First-principles data

Formula  System  Theory  Remark  Result
Si(111) with a monolayer of H (one on each outermost Si atom)  etch step (*Si)GeH2(OH) + HCl(g) → *SiH + GeH2Cl(OH)(g) (HCl breaking the last Ge-Si back bond), cell area 1.15 nm²  r2SCAN+rVV10  not checked against measurements  reactant adsorption energy (negative if bound) -0.43 eV; energy of reaction for infinitely separated reactants and products -0.35 eV; E(adsorbed products) − E(separated reactants) -0.59 eV; desorption energy E_des of the volatile product 0.24 eV
α-cristobalite SiO2(101) surface with 4.9 single silanol groups/nm²  reaction O-AlMe2* + NH2 → O-AlMe(CH2)* + NH3 (hydrogen abstraction by a radical; following O-H* + AlMe3 → O-AlMe2* + CH4; the grafted Al is bonded to one O and one OH of the surface), cell area 1.63 nm²  r2SCAN+rVV10  not checked against measurements; no other adsorption site was searched  reactant adsorption energy (negative if bound) -0.38 eV